gas-phase dissociative electron attachment e⁻ + CoCp(C2H4) → CoCp⁻ + C2H4 by CCSD(T)//ωB97X-D3(BJ) (remark: not checked against measurements; spin-contaminated; a structure keeps a stray imaginary mode) -> thermodynamic threshold (T = 0 K) 1.04 eV
e + Mo(C₆H₆)(CO) → CO + Mo(C₆H₆)+ + 2e (dissociative ionization, gas phase) by CCSD(T)//ωB97X-D3(BJ) (remark: not checked against measurements; some of this molecule's thresholds have a large triples correction) -> thermodynamic threshold (T = 0 K) 7.96 eV
gas-phase ion-pair formation e⁻ + Zr(NMe2)3(O2CH) → Zr(NMe2)3⁺ + O2CH⁻ + e⁻ by ωB97M-V//ωB97X-D3(BJ) (remark: not checked against measurements) -> thermodynamic threshold (T = 0 K) 7.45 eV
loss of Cl⁻ from PCl₂(NiPr₂) on gas-phase electron attachment to leave neutral PCl(NiPr₂) by ωB97M-V//ωB97X-D3(BJ) (remark: not checked against measurements) -> thermodynamic threshold (T = 0 K) 0.00 eV
gas-phase ion-pair formation e⁻ + PtF(acac) → PtF⁻ + acac⁺ (rearranged) + e⁻, acac: acetylacetonato by ωB97M-V//ωB97X-D3(BJ) (remark: not checked against measurements) -> thermodynamic threshold (T = 0 K) 9.84 eV
gas-phase dissociative ionization e⁻ + CoCp(C4H6) → Co(C4H6)⁺ + Cp + 2 e⁻, ligand: butadiene by r2SCAN-D4//ωB97X-D3(BJ) (remark: not checked against measurements) -> thermodynamic threshold (T = 0 K) 10.80 eV
electron-impact dissociative ionization of gaseous AsCl₂(hmds) to neutral AsCl₂ and a rearranged hmds⁺ cation, with 2 electrons leaving, hmds: bis(trimethylsilyl)amido by ωB97M-V//ωB97X-D3(BJ) (remark: not checked against measurements) -> thermodynamic threshold (T = 0 K) 8.76 eV
gas-phase dissociative electron attachment e⁻ + Mo(allyl)(CO)2 → Mo(allyl)(CO)⁻ + CO by CCSD(T)//ωB97X-D3(BJ) (remark: not checked against measurements; some of this molecule's thresholds have a large triples correction; a ground state's spin is unsure) -> thermodynamic threshold (T = 0 K) 0.68 eV
Cl⁺ + BCl₂(py) + 2 e⁻ channel of gas-phase electron-impact ionization of BCl₃(py), py: pyridine by CCSD(T)//ωB97X-D3(BJ) (remark: not checked against measurements) -> thermodynamic threshold (T = 0 K) 16.63 eV
gas-phase dissociative ionization e⁻ + W(CO)5(py) → W(CO)4(py)⁺ + CO + 2 e⁻, py: pyridine by PBE0-D3(BJ)//ωB97X-D3(BJ) (remark: not checked against measurements) -> thermodynamic threshold (T = 0 K) 8.97 eV
gas-phase dissociative electron attachment e⁻ + BMe2(CH2SiMe3) → BMe(CH2SiMe3) + CH3⁻ by B2GP-PLYP-D3(BJ)//ωB97X-D3(BJ) (remark: not checked against measurements) -> thermodynamic threshold (T = 0 K) 4.36 eV
gas-phase dissociative ionization e⁻ + BBr3(NHMe2) → BBr2(NHMe2) + Br⁺ + 2 e⁻ by r2SCAN-D4//ωB97X-D3(BJ) (remark: not checked against measurements) -> thermodynamic threshold (T = 0 K) 15.77 eV
gas-phase dissociative electron attachment e⁻ + GeCl3(hfac) → GeCl2(hfac)⁻ (rearranged) + Cl, hfac: hexafluoroacetylacetonato by ωB97M-V//ωB97X-D3(BJ) (remark: not checked against measurements) -> thermodynamic threshold (T = 0 K) -0.69 eV
the gas-phase dissociative ionization e⁻ + Y(OH)(OEt)2 → Y(OEt)2⁺ + OH + 2 e⁻ by B2GP-PLYP-D3(BJ)//ωB97X-D3(BJ) (remark: not checked against measurements) -> thermodynamic threshold (T = 0 K) 10.61 eV
gas-phase ion-pair formation e⁻ + Se(NH2)(NHtBu) → Se(NH2)⁻ + NHtBu⁺ (rearranged) + e⁻ by B2GP-PLYP-D3(BJ)//ωB97X-D3(BJ) (remark: not checked against measurements) -> thermodynamic threshold (T = 0 K) 5.78 eV
gas-phase ion-pair formation e⁻ + Hf(SiH3)(NMe2)3 → Hf(SiH3)(NMe2)2⁺ + NMe2⁻ + e⁻ by ωB97M-V//ωB97X-D3(BJ) (remark: not checked against measurements) -> thermodynamic threshold (T = 0 K) 9.66 eV
gas-phase dissociative electron attachment e⁻ + MoCp(NH2)2 → MoCp(NH2) + NH2⁻ by CCSD(T)//ωB97X-D3(BJ) (remark: not checked against measurements; a ground state's spin is unsure) -> thermodynamic threshold (T = 0 K) 2.42 eV
e + Cr(CO)₅(PF₃) → CO + Cr(CO)₄(PF₃)+ + 2e (dissociative ionization, gas phase) by ωB97M-V//ωB97X-D3(BJ) (remark: not checked against measurements; far from the other functionals; the double hybrid and the other functionals disagree; a ground state's spin is unsure) -> thermodynamic threshold (T = 0 K) 9.26 eV
e + TaCl₅(OH₂) → H₂O + TaCl₅+ + 2e (dissociative ionization, gas phase) by CCSD(T)//ωB97X-D3(BJ) (remark: not checked against measurements) -> thermodynamic threshold (T = 0 K) 11.06 eV
gas-phase dissociative electron attachment e⁻ + NbPhCl4 → NbCl4⁻ + Ph by r2SCAN-D4//ωB97X-D3(BJ) (remark: not checked against measurements) -> thermodynamic threshold (T = 0 K) -0.33 eV
gas-phase dissociative ionization e⁻ + Fe(CO)4(NMe3) → Fe(CO)3(NMe3) + CO⁺ + 2 e⁻ by PBE0-D3(BJ)//ωB97X-D3(BJ) (remark: not checked against measurements; the double hybrid and the other functionals disagree) -> thermodynamic threshold (T = 0 K) 15.05 eV
e + Cr(CO)₅(N₂) → CO + Cr(CO)₄(N₂)+ + 2e (dissociative ionization, gas phase) by PBE0-D3(BJ)//ωB97X-D3(BJ) (remark: the double hybrid and the other functionals disagree; a ground state's spin is unsure) -> thermodynamic threshold (T = 0 K) 9.25 eV
gas-phase dissociative electron attachment e⁻ + MnCp(CO)(CNMe) → MnCp(CO)⁻ + CNMe, CNMe: methyl isocyanide by r2SCAN-D4//ωB97X-D3(BJ) (remark: not checked against measurements; a ground state's spin is unsure) -> thermodynamic threshold (T = 0 K) 0.80 eV
the gas-phase dissociative ionization e⁻ + NbF4Cl → NbF4⁺ + Cl + 2 e⁻ by CCSD(T)//ωB97X-D3(BJ) (remark: not checked against measurements) -> thermodynamic threshold (T = 0 K) 11.81 eV
gas-phase dissociative ionization e⁻ + Si(OMe)2(OEt) → Si(OMe)2 + OEt⁺ (rearranged) + 2 e⁻ by CCSD(T)//ωB97X-D3(BJ) (remark: not checked against measurements) -> thermodynamic threshold (T = 0 K) 9.15 eV
gas-phase dissociative electron attachment e⁻ + TeMe(NEt2) → TeMe⁻ + NEt2 by PBE0-D3(BJ)//ωB97X-D3(BJ) (remark: not checked against measurements) -> thermodynamic threshold (T = 0 K) -0.01 eV
gas-phase dissociative ionization e⁻ + HNMe2 → NMe2⁺ (rearranged) + H + 2 e⁻, parent molecule: dimethylamine by CCSD(T)//ωB97X-D3(BJ) -> thermodynamic threshold (T = 0 K) 9.69 eV
gas-phase ion-pair formation e⁻ + Sn(iPr)(NMe2) → Sn(iPr)⁻ + NMe2⁺ (rearranged) + e⁻ by B2GP-PLYP-D3(BJ)//ωB97X-D3(BJ) (remark: not checked against measurements) -> thermodynamic threshold (T = 0 K) 7.55 eV
gas-phase dissociative electron attachment e⁻ + As(OH)(OiPr)2 → As(OH)(OiPr) + OiPr⁻ by PBE0-D3(BJ)//ωB97X-D3(BJ) (remark: not checked against measurements) -> thermodynamic threshold (T = 0 K) 1.65 eV
Cl⁻ loss from gaseous SbCl₃(py) upon electron attachment to leave SbCl₂(py), py: pyridine by ωB97M-V//ωB97X-D3(BJ) (remark: not checked against measurements) -> thermodynamic threshold (T = 0 K) -0.13 eV
the gas-phase dissociative electron attachment e⁻ + BMe2(Me-amd) → BMe2⁻ + Me-amd, Me-amd: N,N'-dimethylacetamidinato by ωB97M-V//ωB97X-D3(BJ) (remark: not checked against measurements) -> thermodynamic threshold (T = 0 K) 5.10 eV
gas-phase ion-pair formation e⁻ + W(CO)4(PMe3) → W(CO)3(PMe3)⁻ + CO⁺ + e⁻ by B2GP-PLYP-D3(BJ)//ωB97X-D3(BJ) (remark: not checked against measurements) -> thermodynamic threshold (T = 0 K) 14.74 eV